| crystal | space group | method | result |
|---|---|---|---|
| RhAl8 | I4/mmm | r²SCAN | unscreened free-electron (Drude) plasma energy 7.31 eV; smallest principal value of unscreened ħω_p 6.65 eV; lowest bulk plasmon energy 16.86 eV; negative of the ratio of the real to the imaginary part of the permittivity at 633 nm 0.79; fraction of incident sunlight absorbed by an opaque specimen 22 %; visible light transmittance of a 10 nm film 14 % |
| Ni2RhSb | I-4m2 | r²SCAN | unscreened free-electron (Drude) plasma energy 4.87 eV; smallest principal value of unscreened ħω_p 4.18 eV; lowest bulk plasmon energy 16.37 eV; negative of the ratio of the real to the imaginary part of the permittivity at 633 nm 0.36; fraction of incident sunlight absorbed by an opaque specimen 39 %; visible light transmittance of a 10 nm film 28 % |
| NbVNi2 | P4/mmm | r²SCAN | unscreened free-electron (Drude) plasma energy 5.89 eV; lowest bulk plasmon energy 15.72 eV; negative of the ratio of the real to the imaginary part of the permittivity at 633 nm 0.38; fraction of incident sunlight absorbed by an opaque specimen 34 %; visible light transmittance of a 10 nm film 22 %; spectral width of the hyperbolic regime 0.00 eV |
| Cu3Ag | P63/mmc | r²SCAN | unscreened free-electron (Drude) plasma energy 8.51 eV; smallest principal value of unscreened ħω_p 8.22 eV; negative of the ratio of the real to the imaginary part of the permittivity at 633 nm 0.97; fraction of incident sunlight absorbed by an opaque specimen 21 %; visible light transmittance of a 10 nm film 34 %; spectral width of the hyperbolic regime 0.00 eV |
| Nb$_{3}$V$_{2}$W$_{4}$ | P$\bar{3}$m1, no. 164 | r²SCAN | unscreened free-electron (Drude) plasma energy 6.23 eV; smallest principal value of unscreened ħω_p 5.88 eV; lowest bulk plasmon energy 14.97 eV; negative of the ratio of the real to the imaginary part of the permittivity at 633 nm 0.10; fraction of incident sunlight absorbed by an opaque specimen 33 %; visible light transmittance of a 10 nm film 17 % |
| Ti$_{6}$WRu$_{5}$ | Immm, no. 71 | r²SCAN | unscreened free-electron (Drude) plasma energy 4.98 eV; smallest principal value of unscreened ħω_p 4.87 eV; lowest bulk plasmon energy 11.20 eV; fraction of incident sunlight absorbed by an opaque specimen 41 %; visible light transmittance of a 10 nm film 10 %; spectral width of the hyperbolic regime 0.00 eV |
| ScTiCu$_{4}$GaAl | P4/mmm, no. 123 | r²SCAN | unscreened free-electron (Drude) plasma energy 4.33 eV; lowest bulk plasmon energy 14.99 eV; fraction of incident sunlight absorbed by an opaque specimen 50 %; visible light transmittance of a 10 nm film 38 %; spectral width of the hyperbolic regime 0.00 eV; avg. Im ε$_{inter}$ for λ from 800 to 2500 nm 22 |
| YNi$_{2}$Al | Pmma, no. 51 | r²SCAN | unscreened free-electron (Drude) plasma energy 4.12 eV; smallest principal value of unscreened ħω_p 3.66 eV; lowest bulk plasmon energy 13.52 eV; negative of the ratio of the real to the imaginary part of the permittivity at 633 nm 0.42; fraction of incident sunlight absorbed by an opaque specimen 37 %; visible light transmittance of a 10 nm film 28 % |
| Mg8Rh2Pd | C2/m | r²SCAN | unscreened free-electron (Drude) plasma energy 4.97 eV; smallest principal value of unscreened ħω_p 4.71 eV; lowest bulk plasmon energy 12.71 eV; negative of the ratio of the real to the imaginary part of the permittivity at 633 nm 0.41; fraction of incident sunlight absorbed by an opaque specimen 34 %; visible light transmittance of a 10 nm film 31 % |
| MgScSe$_{2}$ | R$\bar{3}$m, no. 166 | r²SCAN | unscreened free-electron (Drude) plasma energy 3.51 eV; smallest principal value of unscreened ħω_p 2.68 eV; lowest bulk plasmon energy 17.79 eV; fraction of incident sunlight absorbed by an opaque specimen 68 %; visible light transmittance of a 10 nm film 84 %; spectral width of the hyperbolic regime 0.31 eV |
| Ca$_{2}$Pt$_{4}$InSn$_{3}$ | P$\bar{4}$m2, no. 115 | r²SCAN | unscreened free-electron (Drude) plasma energy 4.67 eV; smallest principal value of unscreened ħω_p 2.99 eV; lowest bulk plasmon energy 12.11 eV; negative of the ratio of the real to the imaginary part of the permittivity at 633 nm 0.71; fraction of incident sunlight absorbed by an opaque specimen 34 %; visible light transmittance of a 10 nm film 37 % |
| TmNiGa$_{4}$ | Cmcm, no. 63 | r²SCAN | unscreened free-electron (Drude) plasma energy 4.90 eV; smallest principal value of unscreened ħω_p 3.68 eV; lowest bulk plasmon energy 14.77 eV; negative of the ratio of the real to the imaginary part of the permittivity at 633 nm 0.11; fraction of incident sunlight absorbed by an opaque specimen 35 %; visible light transmittance of a 10 nm film 16 % |
| ScZr2Rh5 | Pbam | r²SCAN | unscreened free-electron (Drude) plasma energy 3.28 eV; smallest principal value of unscreened ħω_p 2.39 eV; lowest bulk plasmon energy 10.11 eV; fraction of incident sunlight absorbed by an opaque specimen 43 %; visible light transmittance of a 10 nm film 20 %; spectral width of the hyperbolic regime 0.00 eV |
| Y$_{3}$Ga$_{4}$Ge$_{2}$ | P$\bar{6}$2m, no. 189 | r²SCAN | unscreened free-electron (Drude) plasma energy 2.91 eV; smallest principal value of unscreened ħω_p 2.42 eV; lowest bulk plasmon energy 14.60 eV; negative of the ratio of the real to the imaginary part of the permittivity at 633 nm 0.20; fraction of incident sunlight absorbed by an opaque specimen 38 %; visible light transmittance of a 10 nm film 20 % |
| Y$_{3}$Pd$_{2}$PtIn$_{3}$ | P$\bar{6}$2m, no. 189 | r²SCAN | unscreened free-electron (Drude) plasma energy 3.74 eV; smallest principal value of unscreened ħω_p 3.01 eV; lowest bulk plasmon energy 11.67 eV; fraction of incident sunlight absorbed by an opaque specimen 45 %; visible light transmittance of a 10 nm film 27 %; spectral width of the hyperbolic regime 0.00 eV |
| CuAgAu2 | Pmm2 | r²SCAN | unscreened free-electron (Drude) plasma energy 7.96 eV; smallest principal value of unscreened ħω_p 7.66 eV; negative of the ratio of the real to the imaginary part of the permittivity at 633 nm 1.5; fraction of incident sunlight absorbed by an opaque specimen 21 %; visible light transmittance of a 10 nm film 41 %; spectral width of the hyperbolic regime 0.00 eV |
| Ba$_{2}$La$_{4}$Sb$_{3}$N$_{2}$ | I4/mmm, no. 139 | r²SCAN+rVV10 | unscreened free-electron (Drude) plasma energy 1.71 eV; smallest principal value of unscreened ħω_p 0.39 eV; lowest bulk plasmon energy 10.70 eV; fraction of incident sunlight absorbed by an opaque specimen 68 %; visible light transmittance of a 10 nm film 51 %; spectral width of the hyperbolic regime 0.15 eV |
| TiRh$_{4}$Zn$_{2}$Ge | P4/mmm, no. 123 | r²SCAN | unscreened free-electron (Drude) plasma energy 3.79 eV; smallest principal value of unscreened ħω_p 3.58 eV; lowest bulk plasmon energy 13.67 eV; fraction of incident sunlight absorbed by an opaque specimen 48 %; visible light transmittance of a 10 nm film 18 %; spectral width of the hyperbolic regime 0.00 eV |
| BaPt$_{2}$Ga | Pmmn, no. 59 | r²SCAN | unscreened free-electron (Drude) plasma energy 4.20 eV; smallest principal value of unscreened ħω_p 1.46 eV; lowest bulk plasmon energy 22.99 eV; negative of the ratio of the real to the imaginary part of the permittivity at 633 nm 0.30; fraction of incident sunlight absorbed by an opaque specimen 45 %; visible light transmittance of a 10 nm film 35 % |
| Ca$_{2}$YAg$_{9}$ | R$\bar{3}$m, no. 166 | r²SCAN | unscreened free-electron (Drude) plasma energy 4.62 eV; smallest principal value of unscreened ħω_p 4.24 eV; lowest bulk plasmon energy 8.32 eV; negative of the ratio of the real to the imaginary part of the permittivity at 633 nm 2.2; fraction of incident sunlight absorbed by an opaque specimen 22 %; visible light transmittance of a 10 nm film 52 % |
| YRhIn | Pnma, no. 62 | r²SCAN | unscreened free-electron (Drude) plasma energy 3.68 eV; smallest principal value of unscreened ħω_p 2.35 eV; lowest bulk plasmon energy 13.14 eV; fraction of incident sunlight absorbed by an opaque specimen 42 %; visible light transmittance of a 10 nm film 22 %; spectral width of the hyperbolic regime 0.00 eV |
| Ag$_{7}$Au$_{3}$Sn | P3m1, no. 156 | r²SCAN | unscreened free-electron (Drude) plasma energy 5.36 eV; smallest principal value of unscreened ħω_p 4.95 eV; negative of the ratio of the real to the imaginary part of the permittivity at 633 nm 1.9; fraction of incident sunlight absorbed by an opaque specimen 22 %; visible light transmittance of a 10 nm film 40 %; spectral width of the hyperbolic regime 0.00 eV |
| TiNiP2 | Pnma | r²SCAN | unscreened free-electron (Drude) plasma energy 3.26 eV; smallest principal value of unscreened ħω_p 2.79 eV; lowest bulk plasmon energy 21.52 eV; fraction of incident sunlight absorbed by an opaque specimen 46 %; visible light transmittance of a 10 nm film 26 %; spectral width of the hyperbolic regime 0.00 eV |
| MgHfPtCu | F$\bar{4}$3m, no. 216 | r²SCAN | unscreened free-electron (Drude) plasma energy 5.23 eV; lowest bulk plasmon energy 13.67 eV; negative of the ratio of the real to the imaginary part of the permittivity at 633 nm 0.51; fraction of incident sunlight absorbed by an opaque specimen 40 %; visible light transmittance of a 10 nm film 47 %; avg. Im ε$_{inter}$ for λ from 800 to 2500 nm 33 |